## TlBa2NbO6 (Fm-3m)
HSE06 results
formation energy from the elements: -2.40 eV per atom

## ZrPdSn (F-43m)
r²SCAN results
B0: 129 GPa

## YMg₂ (Fd3̄m, No. 227)
r²SCAN results
volumetric mass density: 2.92 g/cc
energy relative to competing phases: -7 meV atom⁻¹
E_coh: 2.62 eV per atom
density of states at the Fermi energy: 0.96 per eV per atom

## NaCu₃HfTiO₆ (P6₃22, No. 182)
r²SCAN results
G-modulus: 47 GPa
elastic modulus (E): 125 GPa

## Sr2ZrNbO6 (P21/c)
r²SCAN results
remark: the magnetic order is undecided
largest site-resolved magnetic moment: 0.16 μ_B
saturation magnetization: 0.00 T
magnitude of the spin polarisation P at the Fermi energy: 0.00 %
energy of the lowest non-ferromagnetic order relative to the ferromagnetic state: -1 meV per magnetic atom

## ZrMnFe₄ (F4̄3m, No. 216)
r²SCAN results
B0: 123 GPa

## RuP3 (Im-3), (100) surface
r²SCAN results
workfunction: 5.12 eV

## B₄CN₂ (Imma, No. 74)
r²SCAN results
magnetic moment per atom: 0.00 μ_B/atom

## HfPdAu (I4mm, No. 107)
r²SCAN results
G-modulus: 67 GPa
elastic modulus (E): 177 GPa

## Cu4TiTeSe3 (R3m), temperature: 300, bands: hse06, carriers: electrons, doping: 19
strained cells' stresses (r2SCAN) results
longitudinal modulus CL as entered in AMSET: 109 GPa

## Tl4SrPbTi2S8 (P2)
HSE06 results
computed smallest direct gap: 2.70 eV
computed band-gap energy (incl. SOC): 2.20 eV

## Cu₃In₂CmO₆ (C2/m, No. 12)
r2SCAN+U results
formation energy from the elements: -1.72 eV per atom